When a cluster of 3 Fe atoms on the bare GaN(10-10) surface (lowest flat-lying form) is calculated with r2SCAN+rVV10, the shortest Fe-Fe distance in the cluster is 2.23 Å, the closest contact with a surface N atom is 1.88 Å, the total Bader charge of the cluster is 0.73 e, the μ_spin(cluster), Hirshfeld is 10.0 μB and the E_adh, frozen free-cluster reference (positive = bound) is 5.67 eV. When a 3-atom Fe cluster on bare InP(110) (lowest form found, including any reaction with the surface) is calculated with r2SCAN+rVV10 (remark: an atom lies within the surface; it reacts with the surface, and a lower structure may well be missing), the shortest Fe-Fe distance in the cluster is 2.62 Å, the closest contact with a surface P atom is 2.27 Å, the total Bader charge of the cluster is 1.85 e, the μ_spin(cluster), Hirshfeld is 3.0 μB and the E_adh, frozen free-cluster reference (positive = bound) is 9.10 eV. We ran r2SCAN+rVV10 on a cluster of 6 Fe atoms on the clean rutile TiO2(110) surface (lowest heaped or upright form) (remark: depends on the slab's thickness) and found that its shortest Fe-Fe distance in the cluster is 2.31 Å, its closest contact with a surface O atom is 1.98 Å, its total Bader charge of the cluster is 2.25 e, its μ_spin(cluster), Hirshfeld is 18.2 μB and its E_adh, frozen free-cluster reference (positive = bound) is 7.88 eV. We ran r2SCAN+rVV10 on a cluster of 6 Fe atoms on the bare MgO(100) surface (lowest flat-lying form) (remark: the flat form isn't level) and found that its shortest Fe-Fe distance in the cluster is 2.25 Å, its closest contact with a surface O atom is 1.98 Å, its total Bader charge of the cluster is -0.24 e, its μ_spin(cluster), Hirshfeld is 19.8 μB and its E_adh, frozen free-cluster reference (positive = bound) is 4.59 eV. We ran r2SCAN+rVV10 on Fe_3 on O-terminated TiN(111), O filling every site of the next N layer (lowest heaped or upright form) (remark: an idealized termination) and found that its shortest Fe-Fe distance in the cluster is 2.29 Å, its closest contact with a surface O atom is 2.01 Å, its total Bader charge of the cluster is 1.86 e, its μ_spin(cluster), Hirshfeld is 10.0 μB and its E_adh, frozen free-cluster reference (positive = bound) is 4.40 eV.